DFT results

zinc-blende GeSi in F-43m, Pd on Si's site by DD-RSH-CAM → distance from the Pd atom to its nearest neighbour, Ge (charge 0) 2.37 Å, displacement of the Pd atom from the lattice site (charge 0) 0.24 Å, distance from the Pd atom to its nearest neighbour, Ge (charge -1) 2.37 Å, displacement of the Pd atom from the lattice site (charge -1) 0.15 Å